crystal, space group, system, theory, remark, highest phonon wavenumber at q = 0 (without LO–TO splitting) [cm-1]
CsCl-type RhAl, -, biaxially strained by -3% in the (110) plane, DFT-LDA, without LO-TO splitting, 362
ScGaAl, "Pmma, No. 51", -, DFT (PBEsol), without LO-TO splitting, 413